When tetragonal Zn₃BeS₄ (I-42m) is calculated with HSE, the formation energy per atom is -1.02 eV per atom.
When HfZr5C (Cm) is calculated with PET-MAD-S 1.6 (machine-learned potential), the formation energy per atom is -0.27 eV per atom.
We ran MACE-MPA-0 (machine-learned potential) on P2O2S (P-3m1) (remark: doubtful: it relaxed to a cell whose proportions differ from the given one's by over 8%) and found that its formation energy per atom is -0.59 eV per atom.
We ran optB88-vdW on TaNiGa (F-43m) and found that its formation energy per atom is -0.34 eV per atom.